{"compound": "ordered Hg0.25Zn0.75S0.5Se0.5", "space_group": "P3m1, trigonal", "method": "revPBE", "theoretical band-gap energy [eV]": 0.25}
{"compound": "Al3As2Sb", "space_group": "C222, orthorhombic", "method": "LAK", "average volume per atom [Å^3/atom]": 25.8}
{"compound": "V3As2O8", "space_group": "P-1, triclinic", "method": "PBE+U", "total magnetic moment per atom [μB per atom]": 0.00}
{"compound": "ordered NbW0.5Mo0.5S4", "space_group": "Pmm2, orthorhombic", "system": "under biaxial strain of +1% in the (010) plane", "method": "LDA", "average DOS within approximately ±0.4 eV of the Fermi level [states/eV per atom]": 0.381}
{"compound": "ordered Ba0.5Ca0.5HfO3", "space_group": "Pmm2, orthorhombic", "system": "at 4 GPa", "method": "PBE0", "theoretical band-gap energy [eV]": 6.13}
{"compound": "AlB3As4", "space_group": "Pmm2", "method": "rev-vdW-DF2", "mass density [g/cc]": 3.769, "average nearest-neighbor distance [Å]": 2.004, "lattice constant a [Å]": 3.510, "lattice constant b [Å]": 7.184, "unit-cell parameter c [Å]": 12.55, "mean first-shell distance ⟨R⟩ for the As site [Å]": 1.983}
{"compound": "CrIrSi (chromium iridium silicide)", "space_group": "Pnma, orthorhombic", "method": "PBE", "average volume per atom [Å^3/atom]": 14.0}
{"compound": "MoWS4", "system": "sheet, +4.5% uniaxial strain in its plane, at right angles to a shortest lattice vector, other dimensions held", "method": "HSEsol", "theoretical minimum vertical band gap [eV]": 1.995}
{"compound": "NaEuGa6 intermetallic", "space_group": "P4/mmm, tetragonal", "method": "LDA", "maximum atom-resolved spin moment [μB]": 6.609}
{"compound": "Cu2MgHfS4 (copper magnesium hafnium sulfide)", "space_group": "P-3m1, trigonal", "method": "PBEsol", "mass density [g/cc]": 4.747, "average nearest-neighbor distance [Å]": 2.206, "lattice constant a [Å]": 3.614, "unit-cell parameter c [Å]": 14.16, "mean first-shell distance ⟨R⟩ for the S site [Å]": 2.371}
{"compound": "PbGe3 (lead germanide)", "space_group": "R3m, rhombohedral", "method": "LDA", "average volume per atom [Å^3/atom]": 25.5}
{"compound": "WIrO4 (tungsten iridium oxide)", "space_group": "Cmmm, orthorhombic", "method": "PBE", "average DOS within approximately ±0.2 eV of the Fermi level [states/eV per atom]": 0.261}